Calculations on Na2AlH5 [P4/mmm, no. 123] (+2.4% (110) biaxial strain) with r2SCAN yield a threshold energy for strong absorption (10 per micrometer) of 5.271 eV, a R at 589 nm of 7.558 %, a refractive index n (λ = 589 nm) of 1.758, an extinction coefficient at 589 nm of 0.000, a refractive index n (λ = 193 nm) of 2.571 and an extinction coefficient at 193 nm of 0.751.